First-principles data

Q: What does PET-OMAD-S (machine-learned potential) give for In₂AlN₃ in P3m1?
A: The formation energy is -0.41 eV/atom.

Task: estimate the PET-OMat-S (machine-learned potential) result for Al₇P₄As₃ in R3m.
Answer: formation energy -0.56 eV/atom

In experiments on Cu3Se2 (P-421m), the formation enthalpy is -96.8 kJ/mol, or -0.20065 eV/atom (298 K).
Q: What does PET-MAD-S 1.6 (machine-learned potential) give for Cu₃Se₂ in P4̄2₁m?
A: The formation energy is -0.19 eV/atom.

Task: estimate the GGA-PBEsol result for La₃AlO₆ in P3m1.
Answer: formation energy -3.11 eV/atom

Q: What does WC give for RuMoN₂ in R3̄m (remark: doubtful: it includes the strain energy of another functional's geometry)?
A: The formation energy is 0.20 eV/atom.

Task: estimate the PET-OMAD-S (machine-learned potential) result for Ga2AlN3 in P63mc.
Answer: formation energy -0.90 eV/atom

Q: What does revPBE give for Ti₂TaNbSe₈ in C2/m (remark: doubtful: it includes the strain energy of another functional's geometry)?
A: The formation energy is -0.71 eV/atom.

Task: estimate the GGA-PBEsol result for SrCaSn₂O₆ in P4/mmm.
Answer: formation energy -2.23 eV/atom

Task: estimate the r²SCAN result for Cu2ScN2I in I-4m2 (remark: doubtful: it includes the strain energy of another functional's geometry).
Answer: formation energy -0.38 eV/atom

Task: estimate the PBE+D3(BJ) result for W3ZrSe8 in Pmm2.
Answer: formation energy -0.65 eV/atom

Measurements on Pt5Se4 (P21/c) find a formation enthalpy of -265.4 kJ/mol (298 K).
Task: estimate the r²SCAN result for Pt₅Se₄ in P2₁/c.
Answer: formation energy -0.38 eV/atom

Task: estimate the PBE+U result for Sr2Mn3O5 in C2/m.
Answer: formation energy -2.35 eV/atom